r²SCAN+U gives the (011) Fe2GeO5 surface (P-1) (top layer O, then O and Fe) an energy of filled surface states above the top of the valence band of 0.65 eV, an unoccupied surface-state position below the conduction band edge of 0.11 eV and an isotropic part of the surface stress tensor (positive for tension) of -0.1 N/m. r²SCAN+U gives the (110) SrLaCrO4 surface (I4mm) (top layer a half layer of O, then SrLaCrO2) an energy of filled surface states above the top of the valence band of 0.18 eV, an unoccupied surface-state position below the conduction band edge of 0.24 eV and an isotropic part of the surface stress tensor (positive for tension) of 0.6 N/m. r2SCAN predicts that the (111) surface of Sr2PbO4 (Pbam) (ending in 2 O over Sr) has an energy of filled surface states above the top of the valence band of 0.22 eV and an isotropic part of the surface stress tensor (positive for tension) of 0.1 N/m. r²SCAN+rVV10 gives the (001) Cs2MgCl4 surface (Pnma) (top layer Cs, then 2 Cl) an energy of filled surface states above the top of the valence band of 0.22 eV and an isotropic part of the surface stress tensor (positive for tension) of 0.1 N/m. r²SCAN+U gives the (01-12) SrMn(CO3)2 surface (R-3) (top layer a half layer of O, then C, O, a half layer of O and SrMn) an energy of filled surface states above the top of the valence band of 0.10 eV and an isotropic part of the surface stress tensor (positive for tension) of 0.4 N/m. r2SCAN predicts that the (110) Gd2ZrO5 surface (Cmcm) (top layer 2 O, then O) has an energy of filled surface states above the top of the valence band of 0.22 eV and an isotropic part of the surface stress tensor (positive for tension) of 1.0 N/m. r²SCAN+U gives the (10-10) surface of Ba3Cr2MoO9 (P63/mmc) (ending in 2 O over Ba2Cr2O2) an energy of filled surface states above the top of the valence band of 0.42 eV and an isotropic part of the surface stress tensor (positive for tension) of 0.0 N/m. r²SCAN+rVV10 predicts that the (10-10) K6CoSe4 surface (P63mc) (top layer K, then 2 K) has an energy of filled surface states above the top of the valence band of 0.10 eV and an isotropic part of the surface stress tensor (positive for tension) of 0.0 N/m. r2SCAN predicts that the (10-10) SrMg5P4 surface (P-3m1) (top layer a half layer of Mg2P2, then a half layer of Mg2P2 and SrMg) has an energy of filled surface states above the top of the valence band of 0.39 eV and an isotropic part of the surface stress tensor (positive for tension) of -0.6 N/m. r2SCAN predicts that the (010) double perovskite Ca2AlTaO6 surface (top layer 2 O, then Ca) has an energy of filled surface states above the top of the valence band of 1.03 eV and an isotropic part of the surface stress tensor (positive for tension) of 1.1 N/m. r²SCAN+rVV10 gives the (10-10) surface of HgO (P3221) (ending in O over Hg) an energy of filled surface states above the top of the valence band of 0.22 eV and an isotropic part of the surface stress tensor (positive for tension) of 0.0 N/m. r2SCAN predicts that the (10-10) surface of KAuF6 (R-3m) (ending in F over 2 F and KAu) has an energy of filled surface states above the top of the valence band of 0.10 eV and an isotropic part of the surface stress tensor (positive for tension) of 0.2 N/m.